Calculated properties

aqueous HF attack on the Si-H bond of SiH2(SiH3)-H, a cluster model of silicon, in the presence of H3O⁺, microsolvated by 3 additional H2O, c(preassociated etchant) = 1 mol/L, direct path without an adduct / ωB97M-V/C-PCM//B3LYP-D4 (remark: this method missed its lab check) / Gibbs energy barrier at 25 °C (largest rise from the reactants or any minimum reached first) 110.1 kJ/mol / log10 of the Eyring rate per bond in s⁻¹ (25 °C, 1 mol/L of preassociated etchant) -6.5
aqueous-phase oxidation of Ge(OH)F2-SiH3 (a model cluster for SiGe) with H2O2 at the Ge-Si bond, 3 additional explicit waters, etchant concentration 1 mol L⁻¹, via a stepwise oxidation mechanism, not the lowest route located / ωB97M-V/C-PCM//B3LYP-D4 (remark: this method missed its lab check; rough, as a constrained structure stands in for a saddle; probably too high, as this functional overestimates saddles with a long O-O bond; ωB97M-V's barriers for Ge and SiGe are far above those from measured etch rates) / Gibbs energy barrier at 25 °C (largest rise from the reactants or any minimum reached first) 84.4 kJ/mol
the aqueous cleavage of the In-N bond of InCl2(H2O)-NHIn(OH)2(H2O) (a cluster model of InN) by HF2⁻, 3 further explicit waters, etchant at 1 mol/L, a path on which the metal first binds the new group / r2SCAN-D4/SMD//B3LYP-D4 (remark: this method missed its lab check; the metal has fewer neighbors than in many solids, so may react far more easily than its film; the metal may hold too few waters; ωB97M-V's barriers on metals are below measured ones; forms with a further bridge, which can be much lower, were left out) / Gibbs energy barrier at 25 °C (largest rise from the reactants or any minimum reached first, even off the path) 62.5 kJ/mol / log10 of the Eyring rate per bond in s⁻¹ (25 °C, 1 mol/L of etchant) 1.8
aqueous-phase hydrolysis of the Si-O linkage by H3O⁺ in the Si(OH)3-OSi(OH)3 cluster representing SiO2, extra explicit waters: 6, etchant: 1 M, mechanism: associative / ωB97M-V/C-PCM//B3LYP-D4 (remark: this method missed its lab check; a lower path may exist; probably too high, as the hydronium must stay beside the bond) / Gibbs energy barrier at 25 °C (largest rise from the reactants or any minimum reached first) 80.1 kJ/mol / log10 of the Eyring rate per bond in s⁻¹ (25 °C, 1 mol/L of etchant) -1.2
Ge–O bond cleavage in Ge(OGeH3)(OH)2-OGeH3 (a cluster model of GeO2) by HF2⁻ in aqueous solution, extra explicit waters: 3, etchant: 1 M, mechanism: associative / LC-ωPBE-D3(BJ)/SMD//B3LYP-D4 (remark: this method missed its lab check) / Gibbs energy barrier at 25 °C (largest rise from the reactants or any minimum reached first) 39.4 kJ/mol / log10 of the Eyring rate per bond in s⁻¹ (25 °C, 1 mol/L of etchant) 5.9
Si-H bond scission in SiH(NH2)2-H by HF2⁻ in aqueous solution, as a model of hydrogen-rich nitride or polysilazane, extra explicit waters: 3, etchant: 1 M, mechanism: associative / LC-ωPBE-D3(BJ)/SMD//B3LYP-D4 (remark: this method missed its lab check; probably overstates the barrier, as another protonated group would leave first) / Gibbs energy barrier at 25 °C (largest rise from the reactants or any minimum reached first) 90.4 kJ/mol / log10 of the Eyring rate per bond in s⁻¹ (25 °C, 1 mol/L of etchant) -3.0
F⁻-induced rupture of the Si–Si bond in the model silicon cluster SiH2F-SiH3 in water with NH4⁺ present, 3 more waters included explicitly, 1 mol dm⁻³ etchant with its components already associated, proceeds associatively, not by the lowest path found / PBE0-D3(BJ)/SMD//B3LYP-D4 (remark: this method missed its lab check; rough, as a constrained structure stands in for a saddle) / Gibbs energy barrier at 25 °C (largest rise from the reactants or any minimum reached first) 67.9 kJ/mol
aqueous oxidation of the Si-H bond of SiH(CH3)2-H (a cluster model of hydrogen-rich SiC or SiCO) by H2O2, etchant conc. 1 M, single-step oxidation, 3 added explicit H₂O / DLPNO-CCSD(T)/CBS//B3LYP-D4 plus ωB97M-V/SMD solvation (remark: this method missed its lab check; another saddle is lower in this method) / Gibbs energy barrier at 25 °C (largest rise from the reactants or any minimum reached first) 152.3 kJ/mol / log10 of the Eyring rate per bond in s⁻¹ (25 °C, 1 mol/L of etchant) -13.9
HF2⁻ attack on the Si-Si bond of SiH2(NH2)-SiH3 in water (cluster model of silicon-rich silicon nitride), extra explicit waters: 3, etchant: 1 M, mechanism: associative / DLPNO-CCSD(T)/CBS//B3LYP-D4 plus ωB97M-V/SMD solvation (remark: this method missed its lab check) / Gibbs energy barrier at 25 °C (largest rise from the reactants or any minimum reached first) 46.8 kJ/mol / log10 of the Eyring rate per bond in s⁻¹ (25 °C, 1 mol/L of etchant) 4.6
the aqueous cleavage of the Si-N bond of Si(OH)3-NH2 (a cluster model of silicon nitride) by water (helped by H2PO4⁻), 3 further explicit waters, etchant at 1 mol/L, an alternative to the lowest path found, associative path / ωB97M-V/SMD//B3LYP-D4 (remark: this method missed its lab check; ωB97M-V's Si-N barriers are far below those from measured etch rates) / Gibbs energy barrier at 25 °C (largest rise from the reactants or any minimum reached first) 32.0 kJ/mol
aqueous cleavage of the Si-O bond of Si(CH2CH2CF3)(CH3)2-OSiH3 (a cluster model of a silylated oxide or low-k film) by H3PO4, with 3 extra water molecules treated explicitly, 1 mol L⁻¹ etchant, direct pathway involving no adduct / ωB97M-V/SMD//B3LYP-D4 (remark: this method missed its lab check) / Gibbs energy barrier at 25 °C (largest rise from the reactants or any minimum reached first) 104.2 kJ/mol / log10 of the Eyring rate per bond in s⁻¹ (25 °C, 1 mol/L of etchant) -5.5 / log10 of the second-order Eyring rate constant per bond in L mol⁻¹ s⁻¹ (25 °C, dilute limit) -5.5
the aqueous cleavage of the Si-Si bond of Si(SiH3)F2-SiH3 (a cluster model of silicon) by water, 6 further explicit waters, in pure water, an alternative to the lowest path found, associative path / ωB97M-V/SMD//B3LYP-D4 (remark: this method missed its lab check) / Gibbs energy barrier at 25 °C (largest rise from the reactants or any minimum reached first) 72.1 kJ/mol
the aqueous cleavage of the Ge-O bond of Ge(OH)F2-OSiH3 (a cluster model of SiGe's oxide) by HF with H3O⁺, 3 further explicit waters, etchant at 1 mol/L, its parts already together, associative path / ωB97M-V/SMD//B3LYP-D4 (remark: this method missed its lab check) / Gibbs energy barrier at 25 °C (largest rise from the reactants or any minimum reached first) 42.7 kJ/mol / log10 of the Eyring rate per bond in s⁻¹ (25 °C, 1 mol/L of preassociated etchant) 5.3
the aqueous cleavage of the Si-Si bond of SiHF2-SiH3 (a cluster model of silicon) by HF2⁻ with NH4⁺, 3 further explicit waters, etchant at 1 mol/L, its parts already together, an alternative to the lowest path found, associative path / r2SCAN-D4/SMD//B3LYP-D4 (remark: this method missed its lab check) / Gibbs energy barrier at 25 °C (largest rise from the reactants or any minimum reached first) 57.3 kJ/mol
wet-etch step in which H3PO4 in water breaks the Si-O bond of the SiO2 cluster model Si(OH)F2-OSiH3, +1 explicit H2O, [etchant] = 1 M, associative route / ωB97M-V/SMD//B3LYP-D4 (remark: this method missed its lab check) / Gibbs energy barrier at 25 °C (largest rise from the reactants or any minimum reached first) 52.7 kJ/mol / log10 of the Eyring rate per bond in s⁻¹ (25 °C, 1 mol/L of etchant) 3.6 / log10 of the second-order Eyring rate constant per bond in L mol⁻¹ s⁻¹ (25 °C, dilute limit) 3.6
aqueous cleavage of the Si-O bond of Si-OH at a corner of the cube Si8O12, whose other corners bear H (a cluster model of SiO2) by acid hydrolysis with H3O⁺, extra explicit waters: 3, etchant: 1 M, mechanism: associative / ωB97M-V/C-PCM//B3LYP-D4 (remark: this method missed its lab check; probably too high, as the hydronium must stay beside the bond) / Gibbs energy barrier at 25 °C (largest rise from the reactants or any minimum reached first) 93.2 kJ/mol / log10 of the Eyring rate per bond in s⁻¹ (25 °C, 1 mol/L of etchant) -3.5